Calculated properties

tetragonal Mn2ErGe2 in I4/mmm by r2SCAN (remark: 4f moments left out) => volume dependence of the magnetic moment, ∂ln m/∂ln V 0.74, inverse volume compressibility 86.9 GPa
monoclinic YbP5 in P21 by r2SCAN => volume dependence of the magnetic moment, ∂ln m/∂ln V -0.87, inverse volume compressibility 54.4 GPa
tetragonal PtCoSc2 in P4/mmm by r2SCAN => volume dependence of the magnetic moment, ∂ln m/∂ln V 1.56, inverse volume compressibility 126 GPa
tetragonal AlNiPt2 in P4/mmm by r2SCAN => volume dependence of the magnetic moment, ∂ln m/∂ln V 1.02, inverse volume compressibility 228 GPa